Simulation summary

Calculations on HfZr<sub>4</sub>Ga [P4/mmm, no. 123] with r2SCAN yield a volume of 22 Å3/atom.